BLYP predicts that HfV₂N [Cmmm, orthorhombic] (in the unit cell of HfTi₂N) has a density of states within about 0.2 eV of the Fermi level of 1.190 states/eV per atom, a mean Fermi velocity of 1.970 10⁵ m/s, a spin polarisation near the Fermi level of 4.14 % and a largest spin moment on one atom of 0.244 μB.
DFT-r2SCAN gives ScTa₂In₄ [I4/mmm, tetragonal] a density of states within about 0.2 eV of the Fermi level of 0.433 states/eV per atom.